With r²SCAN, we obtain for SrTiO3 (#11) a minimum distance between any two atoms of 1.759 angstrom.
With r²SCAN, we obtain for SrY2Ni4Ga2 (#12) a minimum distance between any two atoms of 2.385 angstrom.
Calculations on Fe2Co2Al7 (#12) with PBEsol yield a minimum distance between any two atoms of 2.275 angstrom.
With r²SCAN, we obtain for TiAgIn (#12) a minimum distance between any two atoms of 2.782 angstrom.
Calculations on Pd2Au8Al (#12) with r²SCAN yield a minimum distance between any two atoms of 2.771 angstrom.
With HSE06, we obtain for MnSe2O5 (#15) a minimum distance between any two atoms of 1.650 angstrom.
With PBEsol, we obtain for Ti3Sn2N5 (#12) a minimum distance between any two atoms of 1.970 angstrom.
With HSE06, we obtain for Pb5Se2Te3 (#166) a minimum distance between any two atoms of 3.108 angstrom.